{"formula": "a-Sn-Zn-O (Sn:Zn = 2:1) containing an H_i defect", "case": "electron chemical potential at the CBM, 9 sampled sites that can bind excess electrons", "xc": "HSE06 (relaxed in HSE06)", "remark": "a learned potential made the glass; not checked against measurements", "share of sites whose stable charge is +1 [%]": 100}
{"formula": "Cl diffusion along the (11-21)[1-100] symmetric tilt grain boundary in hcp Ru", "xc": "RPBE", "remark": "the same calculation in r2SCAN missed its lab check", "energy of the substitutional Cl above the most stable state of Cl there [eV]": 0.00, "energy of the pair of substitutional Cl and a vacancy on Ru sites above the most stable state of Cl there [eV]": 0.65, "energy of the Cl interstitial or interstitialcy above the most stable state of Cl there [eV]": 2.57}
{"formula": "hydroxylated wurtzite ZnO(10-10) with 3.0 on-top OH, 3.0 μ-OH and 3.0 H2O per square nanometre", "case": "surface O atom (bonded to H and Zn, and to Hf of the adsorbate; donating an H bond to O; 0.1 Å below the adsorbate-free surface's top heavy atom) beside the adsorbed product of the step O-H* + Hf(NEtMe)4 → O-Hf(NEtMe)3* + HNEtMe, adsorbed at a surface density of 0.75 × 10¹⁴ per cm²", "xc": "r2SCAN ΔSCF on r2SCAN+rVV10 geometries", "remark": "its lab check passed, but had no case like this; the product may have lower forms", "core-level O 1s binding energy (from the vacuum level of the adsorbate-free surface, calibrated to one measured line) [eV]": 535.45, "core-level O 1s binding-energy shift (relative to the substrate's own line) [eV]": 0.50, "initial-state part of the O 1s shift (relative to the substrate's own line) [eV]": -0.40, "final-state (screening) part of the O 1s shift (relative to the substrate's own line) [eV]": 0.90}
{"formula": "monoclinic O2Zr", "sg": "P21/c", "case": "Si_Zr-Ga_Zr complex, ground-state configuration in each charge state", "xc": "r²SCAN", "remark": "not checked against measurements", "lowest principal value of the elastic dipole (positive if it expands the crystal) (charge -1, Fermi level at the valence band top) [eV]": -15.7, "middle principal value of the elastic dipole (positive if it expands the crystal) (charge -1, Fermi level at the valence band top) [eV]": -3.9, "highest principal value of the elastic dipole (positive if it expands the crystal) (charge -1, Fermi level at the valence band top) [eV]": 7.5}
{"formula": "O2Ru", "sg": "P42/mnm", "case": "Ar bound to the Ru vacancy, argon with 6 O in its first coordination shell", "xc": "r²SCAN", "remark": "run without spin, though r2SCAN would give the crystal moments", "vibrational energy ħω of Ar in the fixed host (lowest of three modes) [meV]": 24, "vibrational energy ħω of Ar in the fixed host (middle of three modes) [meV]": 37, "vibrational energy ħω of Ar in the fixed host (highest of three modes) [meV]": 42}
{"formula": "silylated SiO2 (α-cristobalite, (101) face) with 2.4 –OSi(CH₃)₃ and 2.4 residual OH per nm²", "case": "N atom (in a molecule with no bond to the surface; bonded to 2 N; accepting an H bond from O) of intact adsorbed benzotriazole, adsorbed at a surface density of 0.61 × 10¹⁴ per cm²", "xc": "PBEsol ΔSCF on r2SCAN+rVV10 geometries", "remark": "not checked against measurements; one of several forms of this termination", "core-level N 1s binding-energy shift (relative to N bonded to 2 N in gaseous benzotriazole) [eV]": -0.61}
{"formula": "adsorbate-free β-Ga2O3(010)", "case": "N atom (in C4H12N2Si; bonded to 2 C and Si) of reacted SiH(NMe2)3 (split into C4H12N2Si (on Ga and O), H (on Ga) and C2H6N (on Ga)), adsorbed at a surface density of 0.73 × 10¹⁴ per cm²", "xc": "r2SCAN ΔSCF on r2SCAN+rVV10 geometries", "remark": "not checked against measurements; the surface is metastable, as it has a lower form; other products may be lower", "core-level N 1s binding-energy shift (relative to N bonded to 2 C and Si in gaseous SiH(NMe2)3) [eV]": 0.83, "initial-state part of the N 1s shift (relative to N bonded to 2 C and Si in gaseous SiH(NMe2)3) [eV]": 1.84, "final-state (screening) part of the N 1s shift (relative to N bonded to 2 C and Si in gaseous SiH(NMe2)3) [eV]": -1.01}
{"formula": "diamond (C)", "case": "point defect Sb_C, charge 0, spin 1/2, about C3v symmetry, nucleus: C with 4 C at 1.53 to 1.57 Å, 2.97 Å from the atom with the most spin, mean of 3 alike", "xc": "DD-PBE0 on HSE06 geometries", "remark": "the cell is far too small for this state", "isotropic ¹³C hyperfine coupling a [MHz]": 39.1, "axial ¹³C hyperfine coupling b (A∥ = a + 2b) [MHz]": 0.88, "net spin on the atom (in its Voronoi cell) [electrons]": 0.013}
{"formula": "bare W(110)", "case": "ordered monolayer of C6H6O (R-OH → RO* + ½ H2, R = phenyl)", "xc": "rev-vdW-DF2", "remark": "this kind of calculation missed its lab check; at one density or more, a ring has leant over, and binds through its carbons", "packing density with the lowest energy per molecule (out of 3.54, 4.04 and 4.72) [molecules/nm²]": 4.04}
{"formula": "reaction intermediate of Ru(CH2CHCH2)2 + Si2H6 → Ru(CH2CHCH2)2(SiH3)2 (oxidative addition, gas phase)", "case": "in the singlet state, with the new bonds and those yet to be cleaved", "xc": "PBE0-D3(BJ)//ωB97X-D3(BJ)", "remark": "not checked against measurements", "enthalpy at 298 K relative to the separated reactants [kJ/mol]": -184.9}
{"formula": "a single Al adatom on Fe(100)", "xc": "r2SCAN+rVV10", "remark": "this method missed its lab check on barriers", "hopping diffusion barrier in the easiest direction [eV]": 0.931, "barrier for exchange with a surface atom [eV]": 0.989}
{"formula": "GaAl7N8", "sg": "Cm", "case": "Pd on Al's site, an ordered alloy, on the 2a site with 4 N neighbours at a mean 1.90 Å, with the pure elements as reservoirs", "xc": "HSE", "remark": "a hybrid suits this metal reservoir poorly; not checked against measurements", "formation energy with Fermi level in mid gap [eV]": 7.04, "most stable charge with Fermi level in mid gap [e]": -1, "formation energy with Fermi level at valence band top (charge +2) [eV]": 6.14, "formation energy with Fermi level at valence band top (charge +1) [eV]": 6.25, "formation energy with Fermi level at valence band top (charge 0) [eV]": 7.25, "formation energy with Fermi level at valence band top (charge -1) [eV]": 9.65}
{"formula": "the reaction SiH3SiH2* → SiH3* + SiH2* on Si-terminated Mo3Si(110) precovered with 5.9 O per nm²", "case": "1.35 nm² cell", "xc": "harmonic transition-state theory on rev-vdW-DF2", "remark": "this method missed its lab check on clean surfaces' barriers; the layer rearranges into a higher form than its reference, and a lower one may exist", "log10 of the backward rate constant in s⁻¹ (300 °C, per site at unit coverages)": 6.6}
{"formula": "AlH2Cp adsorbed on Al/Cu-terminated θ-CuAl2(101)", "xc": "r2SCAN+rVV10//rev-vdW-DF2", "remark": "the same calculation in rev-vdW-DF2 missed its lab check", "formation energy (against AlH2Cp(g)) [eV]": -1.81, "formation energy (against Al(s), CH4(g) and H2(g)) [eV]": 5.60}
{"formula": "interstitial Si in amorphous Pd80Si20", "case": "initial guess: largest voids, structure relaxed, mean across sites", "xc": "r²SCAN", "remark": "a learned potential made the glass", "Bader charge of Si (at rest) [e]": 1.19, "Bader volume of Si (at rest) [Å³]": 9.1, "magnetic moment of Si (at rest) [μB]": 0, "distance from Si to its nearest atom (at rest) [Å]": 2.29}
{"formula": "InP", "case": "point defect Ni_In, -1 charge state with 2 unpaired e⁻", "xc": "GGA-PBEsol", "remark": "its small supercell probably lowers the symmetry; from a small supercell, whose images affect the defect strongly; sensitive to a small gap between the defect's levels", "on-site force constant of Ni (softest direction) [eV/Å²]": 7.9, "on-site force constant of Ni (intermediate direction) [eV/Å²]": 8.0, "on-site force constant of Ni (stiffest direction) [eV/Å²]": 9.5}
{"formula": "reaction Si2Cl6* → 2 SiCl3* on Si-terminated tetragonal MoSi2(112) precovered with 3.0 (Cp) per nm²", "case": "1.65 nm² surface supercell", "xc": "RPBE//rev-vdW-DF2", "remark": "the surface itself rearranges; the layer rearranges into a higher form than its reference, and a lower one may exist; the search may have missed a lower arrangement of the layer; DFT didn't follow the whole path; further bonds break past the saddle", "energy of the transition state relative to the gas-phase reactant [eV]": 4.01}
{"formula": "Si", "sg": "Fd-3m", "case": "helium interstitial at the 90° Shockley partial, Burgers vector 1/6⟨112⟩, line along ⟨110⟩, glide plane (111), core structure: glide set, with the single-period reconstruction, one defect per 15.4 Å of line", "xc": "r²SCAN", "remark": "this method missed its lab check; the clean core has a lower form, which was corrected for", "binding energy to the dislocation (positive if they attract, charge 0) [eV]": 0.39}
{"formula": "GeO2/Ge(001)", "case": "O atom (bonded to 1 Ge at 1.65 Å; 0.0 Å from the defect's centre; 5.1 Å into the amorphous GeO2 from the interface) at an O dangling bond (backed by one Ge) (charge -1; 5.1 Å into the amorphous GeO2 from the interface) in a stack", "xc": "r2SCAN ΔSCF on HSE06 geometries", "remark": "atoms' shifts narrowly missed their lab check; one small model of the interface", "core-level O 1s binding-energy shift (relative to the same atom without the defect) [eV]": -4.40}
{"formula": "H-terminated Ge(111) (one H per surface Ge atom)", "case": "etch step (*Ge)SiH2F + HF(g) → *GeH + SiH2F2(g) (HF breaking the last Si-Ge back bond), 1.25 nm² supercell", "xc": "HSE06-D3(BJ)//r2SCAN+rVV10", "remark": "its k-points omit Γ, so the gap may be too wide", "lowest unoccupied level of the slab (after the step, with any gaseous product gone, relative to vacuum) [eV]": -3.05}
{"formula": "theta-Al2O3", "case": "V_O-Si_Al complex, charge 0, spin 1/2, on the Al site with 4 O at a mean 1.77 Å and the O site with 3 Al at a mean 1.79 Å, about C1 symmetry, nucleus: Si with 3 O at 1.70 to 1.75 Å and 1 Al at 2.45 Å, part of the defect, 3.27 Å from the atom with the most spin", "xc": "PBEsol on HSE06 geometries", "remark": "the isotropic part lacks core polarization", "isotropic ²⁹Si hyperfine coupling a [MHz]": -398, "axial ²⁹Si hyperfine coupling b (A∥ = a + 2b) [MHz]": -19.4}
{"formula": "AlN", "case": "point defect Ru_Al, charge +2, spin 1/2, about Cs symmetry, nucleus: N with 3 Al at 1.95 to 1.96 Å and 1 Ru at 1.96 Å, 1.96 Å from the atom with the most spin", "xc": "PBEsol on HSE06 geometries", "isotropic ¹⁴N hyperfine coupling a [MHz]": -0.01, "axial ¹⁴N hyperfine coupling b (A∥ = a + 2b) [MHz]": 3.99, "quadrupole coupling eQVzz/h of ¹⁴N [MHz]": 2.29, "net spin on the atom (in its Voronoi cell) [electrons]": 0.068}
{"formula": "interfacial As-vacancy–2F complex at the Al2O3/In0.5Ga0.5As(001) interface with As termination", "case": "1.1 Å below the upper Al2O3/As-terminated In0.5Ga0.5As(001) interface (interface 1), in the In0.5Ga0.5As", "xc": "HSE", "remark": "one site in one model; this method missed its lab check", "isotropic In-115 hyperfine coupling of the atom with the most spin (charge state 0) [MHz]": 4881.0}
{"formula": "cubic O3Y2", "sg": "Ia-3", "case": "Zr_Y-Al_Y complex, charge 0, spin 1/2, on the Y site with 6 O at a mean 2.28 Å and the Y site with 6 O at a mean 2.28 Å, about C1 symmetry, nucleus: Y with 6 O at 2.26 to 2.34 Å, 3.85 Å from the atom with the most spin", "xc": "r2SCAN on HSE06 geometries", "remark": "hardly checked against measurements for such a metal; the orbital term is left out, and may be large; the isotropic part lacks core polarization", "isotropic ⁸⁹Y hyperfine coupling a [MHz]": -18.5, "axial ⁸⁹Y hyperfine coupling b (A∥ = a + 2b) [MHz]": -0.94}